| formula | symmetry | theory | remark | ΔH_mix relative to SbGaO2S (P4mm) and SbGaO2Se (P4mm) [meV atom⁻¹] |
|---|---|---|---|---|
| Sb2Ga2O4SeS | I4mm | r2SCAN0 | doubtful: it includes the strain energy of another functional's geometry | 4.904 |